[unimolecular rate theory on CCSD(T)//PBE0-D3(BJ)] gaseous NiO, at 10 Pa with 100 Pa N2 as the bath gas (remark: the same calculation in ωB97M-V missed its lab check on main-group rates; a large T1 diagnostic; the program warned about an electronic state; a ground state's spin is unsure): log k upper limit (base 10, k in s⁻¹) for total one-step unimolecular decomposition at 100 °C = -46.8, log k upper limit (base 10, k in s⁻¹) for total one-step unimolecular decomposition at 200 °C = -35.5, log k upper limit (base 10, k in s⁻¹) for total one-step unimolecular decomposition at 300 °C = -28.1, log k upper limit (base 10, k in s⁻¹) for total one-step unimolecular decomposition at 400 °C = -22.9
[unimolecular rate theory on CCSD(T)//PBE0-D3(BJ)] gaseous NiCp(NO), at 10 Pa with 100 Pa N2 as the bath gas (remark: the same calculation in ωB97M-V missed its lab check on main-group rates; the program warned about an electronic state): log k upper limit (base 10, k in s⁻¹) for total one-step unimolecular decomposition at 100 °C = -27.3, log k upper limit (base 10, k in s⁻¹) for total one-step unimolecular decomposition at 200 °C = -17.3, log k upper limit (base 10, k in s⁻¹) for total one-step unimolecular decomposition at 300 °C = -10.8, log k upper limit (base 10, k in s⁻¹) for total one-step unimolecular decomposition at 400 °C = -6.3, lower bound on the temperature at which the total one-step unimolecular decomposition rate reaches 0.01 s⁻¹ = 535 °C